Computed values

Task: estimate the DFT-r2SCAN result for Mg substituting for Sn in D019 Ti3Sn (P63/mmc) (1 in 6).
Answer: energy of substitution 1.8 eV

Task: estimate the PET-OMAD-S (machine-learned potential) result for PdAu4 (I4/m).
Answer: ΔH_f -0.1 eV/atom

Q: What does DFT-HSE06 give for a (100) film of Rh3Pt7 (about 14 Å thick ({110} on the underlying cubic axes), with Au for the outermost Pt)?
A: The vacuum work function is 4.8 eV.

Q: What does DFT-HSE06 give for a neutral nickel-site vacancy (site 1 of 3) in tetragonal Ca2Ni4CuGe3 (P-4m2) (30-atom cell, from the pure elements) (remark: doubtful: it includes the strain energy of another functional's geometry)?
A: The defect formation enthalpy ΔH_f is 0.8 eV.

Task: estimate the MGGAC result for monoclinic Ga2AlAsTe3 (Cm) (remark: doubtful).
Answer: hole effective mass m_h* harmonically averaged over directions 0.474 mₑ

Q: What does DFT-HSE06 give for BaSr3Ni2H8 (Amm2)?
A: The ΔH_f is -0.4 eV/atom.

Task: estimate the r2SCAN+D3(BJ) result for rhombohedral Sb2S2Te (R-3m).
Answer: hole effective mass m_h* harmonically averaged over directions 0.411 mₑ

Task: estimate the DFT (LDA) result for the (11-20) surface of V4ZnC2S (P-6m2) (4.5 Å film).
Answer: density of states within about 0.2 eV of the Fermi energy 0.625 states/eV per atom